Simulation summary

| Compound | Space group | Theory | Result |
|---|---|---|---|
| Cs4AgAuF | P21/m | DFT (r2SCAN) | electrons per atom (filled shells, F 2p) 5.9; band centre from the Fermi level (filled shells, F 2p) -5.58 eV |
| Al1 Ba4 Ga4 | P4_2/n | DFT (r2SCAN) | electrons per atom (filled shells, Ba 5p) 6.0; band centre from the Fermi level (filled shells, Ba 5p) -14.31 eV; electrons per atom (filled shells, Ga 4s) 1.3; band centre from the Fermi level (filled shells, Ga 4s) -5.62 eV; electrons per atom (filled shells, Ga 4p) 2.6; band centre from the Fermi level (filled shells, Ga 4p) -2.01 eV |